Computed values

rhombohedral Pd3Te2 in R32 / MS-B86bl / density of states within about 0.2 eV of the Fermi energy: 0.318 states/eV per atom
cubic cobalt mononitride in F-43m / DFT (r2SCAN) / density of states within about 0.2 eV of the Fermi energy: 0.720 states/eV per atom / average band velocity magnitude at E_F: 4.978 10⁵ m/s
Au3Cu5 in Cmmm, +1.2% biaxial strain in the (001) plane / DFT (r2SCAN) / density of states within about 0.2 eV of the Fermi energy: 0.270 states/eV per atom / strain energy per atom: 1.609 meV/atom / mean biaxial stress (tension positive): 1.434 GPa
orthorhombic AlNiMo in Imma / DFT (LDA) / density of states within about 0.2 eV of the Fermi energy: 0.581 states/eV per atom